Calculated properties

1. HfReS3Se (P3m1): PBE+D3(BJ) lattice constant a 3.397 Å, lattice constant c 11.97 Å, density 7.493 g/cm³, mean distance to the nearest neighbour 2.486 Å, shortest distance from Hf to its first shell of neighbours 2.505 Å, longest distance from Hf to its first shell of neighbours 2.646 Å
2. rubidium sodium iron oxide (RbNa₇Fe₂O₆) (C2/m): PBE+U lattice constant a 11.10 Å, lattice constant b 4.395 Å, lattice constant c 10.98 Å, β of the conventional cell 91.30 °
3. TmEu2Pt2Ga9 (Immm): PBE+U lattice constant a 4.344 Å, lattice constant b 10.04 Å, lattice constant c 12.71 Å
4. Cd2SnZnO4 (Amm2), at 2 GPa: PBE+D3(BJ) (remark: doubtful) lattice constant a 4.333 Å, lattice constant b 7.006 Å, lattice constant c 7.146 Å, longest distance from O to its first shell of neighbours 2.316 Å, change in volume -2.236 %
5. In₂AsSb (P3m1), +1.5% strain applied along the [0001] axis: GGA-PBE lattice constant a 4.497 Å, lattice constant c 7.534 Å, density 5.365 g/cm³, mean distance to the nearest neighbour 2.737 Å, shortest distance from As to its first shell of neighbours 2.700 Å, longest distance from As to its first shell of neighbours 2.734 Å
6. ZrSi3C4 (Pm), at 3 GPa: GGA-PBEsol lattice constant a 5.490 Å, lattice constant b 2.762 Å, lattice constant c 7.042 Å, density 3.739 g/cm³, mean distance to the nearest neighbour 1.786 Å
7. CoCu intermetallic (P6̄m2), -0.8% strain applied along the [112̄0] axis: GGA-PBEsol lattice constant a 2.460 Å, lattice constant c 4.167 Å, density 9.369 g/cm³, mean distance to the nearest neighbour 2.438 Å, shortest distance from Co to its first shell of neighbours 2.438 Å, longest distance from Co to its first shell of neighbours 2.521 Å
8. Ba₃MnO₄F (C2/c): PBE+U lattice constant a 13.99 Å, lattice constant b 7.396 Å, lattice constant c 7.206 Å, β of the conventional cell 120.4 °